DFT results

Calculations on CsCl-type LiPd with PET-OMAD-S (machine-learned potential) yield a shear modulus (Hill average) of 34.45 GPa, a Young's modulus (Hill average) of 90.69 GPa, an elastic constant C11 of 109.8 GPa, an elastic constant C12 of 68.40 GPa, an elastic constant C44 of 48.46 GPa and a highest zone-centre vibration of the computed cell of 425.7 cm⁻¹.

Calculations on AgCaGe (#194) with MACE-MPA-0 (machine-learned potential) yield a shear modulus (Hill average) of 28.74 GPa, a Young's modulus (Hill average) of 72.10 GPa, an elastic constant C11 of 110.9 GPa, an elastic constant C12 of 40.93 GPa, an elastic constant C13 of 29.47 GPa and an elastic constant C33 of 53.14 GPa.

Calculations on Pb₂S₃SeSn₂ (#8) with PBEsol yield a shear modulus (Hill average) of 32.44 GPa, a Young's modulus (Hill average) of 82.03 GPa, a Poisson's ratio (Hill average) of 0.264, a longitudinal speed of sound in a polycrystal of 3.865 km/s, a transverse speed of sound in a polycrystal of 2.187 km/s and an elastic Debye temperature of 246.6 K.

With PET-MAD-S 1.6+D3(BJ) (machine-learned potential), we obtain for Sc2WN4 (Fddd) a shear modulus (Hill average) of 56.96 GPa, a Young's modulus (Hill average) of 151.8 GPa, a Poisson's ratio (Hill average) of 0.332, a longitudinal speed of sound in a polycrystal of 6.107 km/s, a transverse speed of sound in a polycrystal of 3.060 km/s and an elastic Debye temperature of 436.2 K.

Calculations on Al₃CaRu₂ (#123) with PET-OMAD-S (machine-learned potential) yield a shear modulus (Hill average) of 71.35 GPa, a Young's modulus (Hill average) of 175.1 GPa, an elastic constant C11 of 212.8 GPa, an elastic constant C12 of 80.47 GPa, an elastic constant C13 of 64.48 GPa and an elastic constant C33 of 141.7 GPa.

With PBEsol, we obtain for Sr6ZrO8 (Fm-3m) a shear modulus (Hill average) of 58.51 GPa, a Young's modulus (Hill average) of 145.1 GPa, an elastic constant C11 of 176.7 GPa, an elastic constant C12 of 51.11 GPa and an elastic constant C44 of 55.84 GPa.

Calculations on MgGa2Se2Te2 (C2) with MACE-MPA-0 (machine-learned potential) yield a shear modulus (Hill average) of 16.59 GPa, a Young's modulus (Hill average) of 42.45 GPa, a highest zone-centre vibration of the computed cell of 238.2 cm⁻¹, a Poisson's ratio (Hill average) of 0.279, a longitudinal speed of sound in a polycrystal of 3.441 km/s and a transverse speed of sound in a polycrystal of 1.904 km/s.

With PET-OMat-S (machine-learned potential), we obtain for AlCu₂Mo₃ (#123) a shear modulus (Hill average) of 45.78 GPa, a Young's modulus (Hill average) of 127.2 GPa, an elastic constant C11 of 314.1 GPa, an elastic constant C12 of 122.8 GPa, an elastic constant C13 of 146.1 GPa and an elastic constant C33 of 264.2 GPa.

Calculations on Co₂MgSc₃ (#123) with r2SCAN yield a shear modulus (Hill average) of 47.74 GPa, a Young's modulus (Hill average) of 117.2 GPa, an elastic constant C11 of 149.8 GPa, an elastic constant C12 of 35.16 GPa, an elastic constant C13 of 48.25 GPa and an elastic constant C33 of 94.08 GPa.

Calculations on GaO₇Si₂Y (#5) with PET-OMAD-S (machine-learned potential) yield a shear modulus (Hill average) of 62.14 GPa, a Young's modulus (Hill average) of 163.7 GPa, a highest zone-centre vibration of the computed cell of 989.1 cm⁻¹, an energy of mixing from Y2Si2O7 and Ga2Si2O7 in the C2/m structure of 9.487 meV/atom, a Poisson's ratio (Hill average) of 0.317 and a longitudinal speed of sound in a polycrystal of 7.317 km/s.

Calculations on Ca2HfNbSb4 (P2/m) with MACE-MPA-0 (machine-learned potential) yield a shear modulus (Hill average) of 28.93 GPa, a Young's modulus (Hill average) of 73.49 GPa, a Poisson's ratio (Hill average) of 0.270, a longitudinal speed of sound in a polycrystal of 3.788 km/s, a transverse speed of sound in a polycrystal of 2.125 km/s and an elastic Debye temperature of 234.2 K.

Calculations on Co₃Ta₂V (#166) with PET-OMat-S (machine-learned potential) yield a shear modulus (Hill average) of 95.91 GPa, a Young's modulus (Hill average) of 249.7 GPa, an elastic constant C11 of 361.4 GPa, an elastic constant C12 of 128.6 GPa, an elastic constant C13 of 136.5 GPa and an elastic constant C33 of 361.7 GPa.